DFT results

DFT-HSE06 predicts that GeNiTa in Pnma (r²SCAN meta-GGA geometry, axes labelled c, a, b from longest to shortest) has a ρ₀λ product along a (constant mean free path approximation) of 14.3 ×10⁻¹⁶ Ω m², a ρ₀λ product along b (constant mean free path approximation) of 23.2 ×10⁻¹⁶ Ω m², a ρλ along the c axis at constant λ of 26.4 ×10⁻¹⁶ Ω m² and a ρλ product (constant mean free path, from the direction-averaged conductivity) of 19.9 ×10⁻¹⁶ Ω m². DFT-PBEsol gives NbNiB2 in Pnma (r2SCAN structure, axes b < a < c) a ρ₀λ product along a (constant mean free path approximation) of 15.4 ×10⁻¹⁶ Ω m², a ρ₀λ product along b (constant mean free path approximation) of 19.9 ×10⁻¹⁶ Ω m², a ρλ along the c axis at constant λ of 45.1 ×10⁻¹⁶ Ω m² and a ρλ product (constant mean free path, from the direction-averaged conductivity) of 21.8 ×10⁻¹⁶ Ω m².